Crystal & Space group & Case & Theory & Remark & Result \\
\hline
SiF4 on the bare In0.5Ga0.5As(110) surface & - & adsorbed as the whole molecule, 0.69 per square nanometre & RPBE-D3//r2SCAN+rVV10 & the same calculation in r2SCAN+rVV10 missed its lab check; the alloy is an ordered stand-in & E_slab+ads − E_slab − E_ads,free -0.25 eV \\
amorphous indium zinc oxide with an atomic In:Zn ratio of 1:2 & - & 84 O atoms, pristine, quenched model 6 & r2SCAN with semicore states & such values missed their lab check; a learned potential made the glass & mean absolute ¹⁷O quadrupolar coupling constant C_Q over all sites 2.65 MHz; mean absolute ¹⁷O quadrupolar coupling constant C_Q over the 10 sites coordinated by 3 metal atoms 4.15 MHz; mean absolute ¹⁷O quadrupolar coupling constant C_Q over the 73 sites coordinated by 4 metal atoms 2.46 MHz \\
clean AlAs(001) in its c(4×4)-β reconstruction & - & reaction InCH3(g) → InCH3* (adsorption of a growth species), 1.28 nm² supercell & r2SCAN+rVV10 & a bond of the slab itself opens; its k-points omit Γ, so the gap may be too wide & slab HOMO level before adsorption, relative to the vacuum level -5.33 eV; lowest empty level of the slab prior to adsorption, with respect to the vacuum level -4.16 eV; slab HOMO after adsorption w.r.t. the vacuum level -4.87 eV; LUMO of the slab with the adsorbed molecule vs. vacuum -4.00 eV \\
clean TiN(100) & - & surface Ti atom (bonded to 5 N, and to Cl of the adsorbate; level with the adsorbate-free surface's top heavy atom) beside reacted SiH3Cl (split into SiH3 (on N and Ti) and Cl (on Ti)), adsorbate coverage of 0.86 per nm² & r2SCAN+rVV10 & other products may be lower & shortest Ti–N bond length 2.02 angstrom; longest Ti–N bond length 2.25 angstrom; Ti–Cl bond length to the adsorbate 2.45 angstrom \\
amorphous gallium zinc oxide with an atomic Ga:Zn ratio of 1:1 & - & Zn atom (bonded to 4 O; 2.40 Å from the defect) at an O vacancy holding two H (charge +2; as one H on metal and a hydroxyl; the missing O was bonded to 2 Ga and 1 Zn; nearest metals Ga at 1.7 Å, Ga at 1.9 Å, Zn at 2.3 Å, Zn at 2.7 Å and Ga at 3.4 Å) & LAK on r2SCAN geometries & such values missed their lab check; a learned potential made the glass & nuclear quadrupole coupling constant C_Q of ⁶⁷Zn 18.6 MHz \\
wurtzite AlN & P63mc & Mn on Al's site, charge 0, spin 2, about C3v symmetry, nucleus: Al with 4 N at 1.88 to 1.91 Å, 3.09 Å from the atom with the most spin, mean of 3 alike & HSE & the isotropic part lacks core polarization & smallest-magnitude principal value of the ²⁷Al hyperfine tensor 4.52 MHz; intermediate-magnitude principal value of the ²⁷Al hyperfine tensor 4.72 MHz; largest-magnitude principal value of the ²⁷Al hyperfine tensor 6.96 MHz \\
amorphous indium gallium zinc oxide with an atomic ratio of In:Ga:Zn = 1:3:6 & - & O atom (bonded to 1 Ga and 3 Zn; 3.20 Å from the defect) at an O vacancy (charge +2; the missing O was bonded to 1 Ga and 3 Zn; nearest metals Zn at 2.3 Å, Zn at 2.5 Å, Zn at 2.6 Å, Ga at 2.8 Å and Zn at 3.2 Å) & r²SCAN & such values missed their lab check; a learned potential made the glass; includes a lasting rearrangement of the glass & ¹⁷O C_Q -1.97 MHz; asymmetry η_Q of the quadrupole coupling tensor 0.51 \\
orthorhombic Si2N2O & Cmc21 & defect pair of a fluorine dopant on an oxygen site and antisite nitrogen on the oxygen sublattice, charge +1, spin 1/2, about Cs symmetry, nucleus: O with 2 Si at 1.62 to 1.63 Å, 5.18 Å from the atom with the most spin, mean of 2 alike & DD-PBE0 on HSE06 geometries & - & ¹⁷O A_iso -2.01 MHz; anisotropic part b of the ¹⁷O hyperfine interaction (A∥ = a_iso + 2b) -0.35 MHz; electric quadrupole interaction constant eQV_zz/h of O-17 -5.28 MHz; Voronoi atomic spin population ρ 0.002 electrons \\
amorphous indium gallium zinc oxide with an atomic ratio of In:Ga:Zn = 5:1:6 & - & Zn atom (neighbours O at 1.99, 1.99, 2.12 and 2.41 Å; H at 1.69 Å; nearest metal In at 2.97 Å; 1.69 Å from the defect) at interstitial H (charge -1; as H on metal; nearest metals Zn at 1.7 Å, Zn at 1.9 Å, In at 2.3 Å, Zn at 2.5 Å and Zn at 3.1 Å) & HSE06 on r2SCAN geometries & such values missed their lab check; a learned potential made the glass; usually not the lowest form at this charge; includes a lasting rearrangement of the glass & nuclear quadrupole coupling constant C_Q of ⁶⁷Zn 22.5 MHz; asymmetry η_Q of the quadrupole coupling tensor 0.82 \\
O vacancy near the interface of nitrided SiO2 on 4H-SiC(11-20) & - & 0.6 Å into the amorphous SiO2 from interface 1, at a site bonded to 2 Si, Fermi level at the VBM of 4H-SiC, against O2 molecules & HISS & one site in one model; the defect moves or rebonds away from this site; not checked against measurements & formation energy (q = -2) 15.38 eV \\
cubic PtAl2 & Fm-3m & bromine interstitial, ground-state site, kick-out geometry with Br on the Pt site, Br neighbors: 8 Al and 1 Pt, matrix Pt shifted off-lattice, Br source gas: Br2 & r²SCAN & not checked against measurements; the lowest interstitial has a host atom off its site, which may take a high barrier to reach; in the undisturbed crystal it would dissolve less, bind to vacancies much more strongly and perhaps move faster & dissolution energy neglecting zero-point vibrations 1.10 eV; zero-point-corrected energy of solution ΔE_sol 1.11 eV \\
bare GaSb(110) & - & etch step *GaBr + HBr(g) → *GaBr-Br + H (on 1 Sb), where Br is shared with Ga (HBr splitting its H-Br bond; once the site has reacted with 1 HBr), 1.58 nm² cell & RPBE//r2SCAN+rVV10 & not checked against measurements & product energy relative to the separated reactants -0.09 eV \\
the aqueous cleavage of the Si-O bond of Si(OH)3-OGa(OH)2(H2O) (a cluster model of a silicate of Ga) by water (helped by H3PO4) & - & 3 further explicit waters, etchant at 1 mol/L, associative path & PBE0-D3(BJ)/SMD//B3LYP-D4 & this method missed its lab check; includes the metal's uptake of water; the metal may hold too few waters; forms with a further bridge, which can be much lower, were left out & first transition-state Gibbs energy referenced to infinitely separated reactants (silicon–oxygen bond formation and 2 hydrogen transfers, 25 °C) 50.4 kJ/mol; relative Gibbs energy of the intermediate adduct (25 °C, separated reactants taken as zero) 28.5 kJ/mol; relative free energy of TS2 at 25 °C (Si-O cleavage, separated reactants taken as zero) 38.6 kJ/mol \\
reaction Sc(Me-amd)Cp2* → ScCp2* + Me-amd* on Al/Sc-terminated Al3Sc(111) precovered with 10.3 Sc per nm² & - & 2.03 nm² cell, Me-amd: N,N'-dimethylacetamidinate & r2SCAN+rVV10//rev-vdW-DF2 & the same calculation in rev-vdW-DF2 missed its lab check on clean surfaces' barriers; the barrier may be far too high, as the path may not begin at the reactant's lowest pose & TS energy vs. gas-phase reactant -3.20 eV \\
the gas-phase reaction MoCp2 + C6H5OH → MoH(OC6H5)Cp2 & - & second reactant: a molecular model of a phenolic hydroxyl; surface modeled: an oxidised carbon mask, or a resist & ωB97X-D3(BJ) & - & r(H···O) in the product (cleaved bond) 2.31 angstrom; H–O Mayer bond order in the product (broken bond) 0.00; length of the new molybdenum–hydrogen bond in the reaction product 1.65 angstrom; MBO(Mo–H) for the new bond in the product 0.82; length of the new molybdenum–oxygen bond in the reaction product 2.07 angstrom; MBO(Mo–O) for the new bond in the product 0.65 \\
monoclinic (P21/c) ZrO2 where La and Sc occupy 6.25% and 6.25% of the cation sites and compensating vacancies occupy 3.12% of the O sites & - & unstressed, disorder represented by a single Zr28La2Sc2O62 quasirandom cell & r2SCAN+rVV10 & - & average AIM (Bader) charge of La 2.15 e; average AIM (Bader) charge of Zr 2.67 e; average AIM (Bader) charge of Sc 2.11 e; average AIM (Bader) charge of O -1.35 e \\
gas-phase ion-pair formation e⁻ + GaCl2(NEtMe) → GaCl(NEtMe)⁺ + Cl⁻ + e⁻ & - & - & CCSD(T)//ωB97X-D3(BJ) & not checked against measurements & E_th (thermochemical, 0 K) 7.80 eV \\
rutile SnO2 & P42/mnm & osmium dopant on a tin site, charge +1, spin 3/2, about D2h symmetry & PBEsol on HSE06 geometries & - & total oxygen spin population 1.04 electrons; total osmium spin population 1.88 electrons; total tin spin population 0.09 electrons \\
monoclinic HfO2 & - & defect pair of a scandium dopant on a hafnium site and the oxygen vacancy, charge-state-specific ground-state geometry & r²SCAN & not checked against measurements & lowest diagonal component of the elastic dipole tensor in its principal axes, for charge state -1 and a Fermi level at the valence band edge (positive if it swells the crystal) -3.5 eV; middle of the three eigenvalues of the elastic dipole P, charge state q = -1, Fermi level pinned at the VBM, P > 0 for expansion -2.2 eV; largest eigenvalue of the defect force-dipole tensor at charge -1, with the Fermi level at the valence band edge (positive when the defect expands the lattice) 2.9 eV \\
antipolar Pbca Hf0.5Zr0.5O2 (010) slab in vacuum (6 cation layers) & - & orientation given in the axes of a 10.0 × 5.2 × 5.1 Å cell, Hf planes alternating with Zr planes, 2 HF per surface, in-plane cell area 51 Å² & one-shot HSE06 on r2SCAN+rVV10 orbitals and geometries & this method missed its lab check; sensitive to the arrangement of H; the k-mesh can miss a band edge & bulk-referenced ionization potential on the side with the higher vacuum level 8.59 eV; ionization energy (IE) from the bulk VBM to the lower of the two faces' vacuum levels 8.51 eV \\
cubic RuSi & Pm-3m & shear plane (001), shear direction [100], remaining stresses zero & RPBE & the same calculation in r2SCAN missed its lab check; in r2SCAN an instability sets in before the peak & ideal shear strength (ISS) taken as the first peak in true stress 22.0 GPa \\
α-AlF3(01-12) at its sixfold site & - & reaction Al* + F* + HCl(g) → AlCl* + HF(g) at a top Al atom (originally bonded to 6 F), 1.92 nm² cell & HSE06-D3(BJ)//r2SCAN+rVV10 & not checked against measurements & reaction energy for uptake of the ligand 0.25 eV \\
the aqueous cleavage of the Si-O bond of SiF3-OSi(OH)3 (a cluster model of SiO2) by F⁻ & - & 2 further explicit waters, etchant at 1 mol/L, associative path & DLPNO-CCSD(T)/CBS//B3LYP-D4 plus ωB97M-V/SMD solvation & this method missed its lab check; no saddle was found, so a constrained structure stands in for it & activation free energy from the separated reactants to the first transition state (Si–F bond formation) at 25 °C 8.2 kJ/mol \\
gas-phase protolytic ligand exchange between PtF6 and (CH3)2NNH2 forming Pt(CH3N(CH3)NH)F5 and HF & - & - & ωB97X-D3(BJ) & - & S(products) − S(reactants) at 298 K and 1 bar -10.5 J/(mol K); zero-point vibrational energy contribution to the heat of reaction -6.0 kJ/mol \\
NiAl & Pm-3m & randomly placed Mg atoms on Al sites, 11.8 per 100 lattice sites, or 24% of the Al sites & GGA-PBEsol & - & typical spacing from one magnesium atom to the closest other magnesium atom 2.87 angstrom; typical separation of Mg from its nearest Al neighbour 2.87 angstrom; typical separation of Mg from its nearest Ni neighbour 2.52 angstrom; typical spacing from one aluminum atom to the closest other aluminum atom 2.87 angstrom; typical separation of Al from its nearest Ni neighbour 2.44 angstrom; typical spacing from one nickel atom to the closest other nickel atom 2.78 angstrom \\
4H-SiC & P63mc & defect pair of a chlorine dopant on a carbon site and the fluorine interstitial, at the h site of C, total magnetic moment 0 μ_B for q = 0 and 1 μ_B for q = -1, metastable configuration for q = 0 & DD-r2SCAN + one-dimensional multiphonon theory with HSE06 coupling & a lower electronic state was found; the carrier changes its orbital on the way; from an extrapolated curve; such values missed their lab check badly, and real capture can be far faster & electron capture cross-section σ_n at room temperature via direct multiphonon emission, defect charge q = 0 before capture 1.3e-15 cm² \\
diamond(001)-(2×1):H & - & neutral S atom on C's site, 1.01 nm² surface cell & RPBE//r2SCAN+rVV10 & r2SCAN+rVV10 missed its lab check; a carrier lies partly on the slab's underside; its electronic state is in doubt & E_seg(9→1), top layer, negative = favourable -7.20 eV; third-layer segregation energy between the dimer rows, referenced to the ninth layer, negative if favourable -2.06 eV; E_seg(9→4), inter-row site, negative = favourable -1.43 eV; ΔE_seg (L9 → L4, sub-dimer-row site), <0 favourable 0.08 eV; segregation energy from the ninth to the sixth atomic layer, negative if favourable -0.26 eV; 9th-layer-to-top-layer segregation energy with that site's H lost as gas-phase ½ H2, negative meaning favourable -7.52 eV \\
wet-etch reaction in which aqueous HF2⁻ breaks the Si-Si bond of silicon modeled as a Si(SiH3)F2-SiH3 cluster & - & 1 extra explicit H2O, 1 M etchant, associative mechanism & DLPNO-CCSD(T)/CBS//B3LYP-D4 plus ωB97M-V/SMD solvation & this method missed its lab check; in ωB97M-V/SMD it lies below a neighboring minimum, so is no barrier from that side; with so few waters the separated reactants lie too high, so the etchant seems too reactive & relative Gibbs energy of transition state 3 (Si-F formation and 2 H transfers, separated reactants = 0, 25 °C) 58.4 kJ/mol \\
(SH + H)/Ge(100)-(2×1) with one pair on every dimer and all pairs oriented alike along the row & - & band of the torsion of SH bonded to Ge (one mode per cell) at the reacting site before the step S-H* + HfCl4 → S-HfCl3* + HCl, cell area 1.3 nm² & rev-vdW-DF2 & not checked against measurements & IR intensity per cell with the field normal to the surface 1.0 km/mol \\
tetragonal TaAl3 & I4/mmm & D0_22, uniaxial-stress compression along [001], lateral stresses relaxed to zero & r²SCAN & - & lowest phonon frequency at 12% compressive strain (small-supercell wavevectors, translational modes excluded, negative if imaginary) 2.97 THz \\
cubic MgO & Fm-3m & defect pair of a titanium dopant on a magnesium site and the hydrogen interstitial, charge-state-specific ground-state geometry & HSE & the supercell may bias an open shell's anisotropy; not checked against measurements & lowest diagonal component of the elastic dipole tensor in its principal axes, for charge state -1 and a Fermi level at the valence band edge (positive if it swells the crystal) 12.4 eV; middle of the three eigenvalues of the elastic dipole P, charge state q = -1, Fermi level pinned at the VBM, P > 0 for expansion 13.9 eV; largest eigenvalue of the defect force-dipole tensor at charge -1, with the Fermi level at the valence band edge (positive when the defect expands the lattice) 13.9 eV \\
W_Se in free-standing monolayer 2H-MoSe2 & - & - & r2SCAN+rVV10 & such values missed their lab check & double donor level (2+/1+) above E_v -0.41 eV; double donor level (2+/1+) below E_c 1.98 eV; (+2/+1) transition level referenced to vacuum -5.99 eV; donor level (1+/0) above E_v 0.48 eV; donor ionization energy (1+/0) 1.09 eV; (+1/0) transition level referenced to vacuum -5.10 eV \\